| Crystal | Space group | Theory | Result |
|---|---|---|---|
| La2CF2 | P-3m1 | r²SCAN | field gradient Vzz (F) 0.25 ×10²¹ V/m²; field gradient's asymmetry (F) 0.00 |
| CdInVF6 | C2 | r²SCAN+U | field gradient Vzz (Cd) 6.12 ×10²¹ V/m²; field gradient's asymmetry (Cd) 0.31; field gradient Vzz (In) -1.05 ×10²¹ V/m²; field gradient's asymmetry (In) 0.20; quadrupole coupling size (In) 19.7 MHz; highest NQR line (In) 3.27 MHz |
| CaNiVO(PO4)2 | Pnma | r²SCAN+U | field gradient Vzz (Ca) -1.98 ×10²¹ V/m²; field gradient's asymmetry (Ca) 0.95; quadrupole coupling size (Ca) 1.96 MHz; highest NQR line (Ca) 0.379 MHz; field gradient Vzz (Ni) 5.24 ×10²¹ V/m²; field gradient's asymmetry (Ni) 0.13 |
| Y2Pt4AuGe3 | P-4m2 | r²SCAN | field gradient Vzz (Y) 6.64 ×10²¹ V/m²; field gradient's asymmetry (Y) 0.27 |
| PbOs(PO4)2 | C2/m | r²SCAN | field gradient Vzz (Pb) -19.9 ×10²¹ V/m²; field gradient's asymmetry (Pb) 0.45; field gradient Vzz (P) -3.14 ×10²¹ V/m²; field gradient's asymmetry (P) 0.19 |
| Y2ZrSi2 | P4/mbm | r²SCAN | field gradient Vzz (Y) 0.29 ×10²¹ V/m²; field gradient's asymmetry (Y) 0.51; field gradient Vzz (Zr) 5.63 ×10²¹ V/m²; field gradient's asymmetry (Zr) 0.00; quadrupole coupling size (Zr) 23.9 MHz; highest NQR line (Zr) 7.18 MHz |
| Zr4Nb2C3Sb3 | C2/c | r²SCAN | field gradient Vzz (Nb) 3.64 ×10²¹ V/m²; field gradient's asymmetry (Nb) 0.36; quadrupole coupling size (Nb) 28.2 MHz; highest NQR line (Nb) 4.65 MHz |
| Sc4AlC2Bi | P-6m2 | r²SCAN | field gradient Vzz (Al) -6.11 ×10²¹ V/m²; field gradient's asymmetry (Al) 0.00; quadrupole coupling size (Al) 21.6 MHz; highest NQR line (Al) 6.49 MHz; field gradient Vzz (C) 0.55 ×10²¹ V/m²; field gradient's asymmetry (C) 0.00 |
| GdCu2 | Imma | r²SCAN | field gradient Vzz (Gd) -2.75 ×10²¹ V/m²; field gradient's asymmetry (Gd) 0.46; quadrupole coupling size (Gd) 84.4 MHz; highest NQR line (Gd) 43.6 MHz; field gradient Vzz (Cu) 3.55 ×10²¹ V/m²; field gradient's asymmetry (Cu) 0.11 |
| Ba2SrCaO4 | P2/m | r²SCAN | field gradient Vzz (Sr) 4.72 ×10²¹ V/m²; field gradient's asymmetry (Sr) 0.39; quadrupole coupling size (Sr) 34.8 MHz; highest NQR line (Sr) 5.73 MHz; field gradient Vzz (Ca) 1.32 ×10²¹ V/m²; field gradient's asymmetry (Ca) 0.08 |
| Li2CuPtO4 | P2/m | r²SCAN+U | field gradient Vzz (Cu) -10.9 ×10²¹ V/m²; field gradient's asymmetry (Cu) 0.19; quadrupole coupling size (Cu) 58.1 MHz; highest NQR line (Cu) 29.2 MHz |
| Lu2ReC2 | Pnma | r²SCAN | field gradient Vzz (Re) -47.3 ×10²¹ V/m²; field gradient's asymmetry (Re) 0.54; quadrupole coupling size (Re) 2217 MHz; highest NQR line (Re) 632 MHz |